Calculated properties

| compound | system | functional | remark | result |
|---|---|---|---|---|
| otherwise clean InP(111)A-2×2 | reaction AsH3(g) + CH3* → AsH2* + CH4(g) (exchange with a surface group; the molecule's H atom bonds to the surface group's C atom, and the rest of the molecule stays on the surface) at a surface In atom, a neighbouring P bears H, 1.80 nm² cell | HSE06-D3(BJ)//r2SCAN+rVV10 | not checked against measurements | activation barrier (from the adsorbed state) 0.84 eV; transition-state energy (relative to the separated reactants) 0.25 eV; reverse barrier (from the adsorbed products) 1.70 eV |
| α-cristobalite SiO2(101) with 4.9 single silanols per nm² | reaction Ge-O-H* + Sn(NMe2)4 → Ge-O-Sn(NMe2)3* + HNMe2 (next cycle's ligand exchange; following O-H* + GeCl4 → O-GeCl3* + HCl and then O-GeCl3* + H2O → O-GeCl2(OH)* + HCl and then O-GeCl2(OH)* + H2O → O-GeCl(OH)2* + HCl and then O-GeCl(OH)2* + H2O → O-Ge(OH)3* + HCl; the grafted Ge is bonded to one O of the surface), 1.63 nm² cell | rev-vdW-DF2//r2SCAN+rVV10 | r2SCAN+rVV10 missed its lab check on barriers; a lower path may exist | activation barrier (from the adsorbed state) 0.44 eV; transition-state energy (relative to the separated reactants) -1.15 eV; reverse barrier (from the adsorbed products) 0.72 eV; overall barrier (largest rise from any state to a later one, desorption included) 0.78 eV |
| (0001) surface of α-Al2O3, hydroxylated with 15.3 bridging OH per nm² | reaction O-H* + ZnMe2 → O-ZnMe* + CH4 (first ligand exchange), 1.37 nm² cell | RPBE//r2SCAN+rVV10 | r2SCAN+rVV10 missed its lab check on barriers | activation barrier (from the adsorbed state) 0.83 eV; transition-state energy (relative to the separated reactants) 1.18 eV; reverse barrier (from the adsorbed products) 1.87 eV; overall barrier (largest rise from any state to a later one, desorption included) 1.18 eV |
| amorphous HfO2 with 6.7 F/nm² | etch step *HfF4 + HCl(g) → *HfF4-Cl + H (on 1 O), where Cl is shared with Hf (HCl splitting its H-Cl bond), at a site where one Hf atom starts bonded to O at 1.96, O at 2.03, O at 2.03, F at 2.16, F at 2.18, F at 2.25, F at 2.43 Å, 1.19 nm² cell | HSE06-D3(BJ)//r2SCAN+rVV10 | not checked against measurements; a barrierless path may exist; a higher saddle may lie on the way; one patch of a glass that a learned potential made; one site of one small amorphous model; the saddle covers only a later part of the step; the saddle may be that of another motion; the surface is metastable, as it has a lower form | activation barrier (from the start of the path) 0.38 eV; transition-state energy (relative to the separated reactants) -0.73 eV |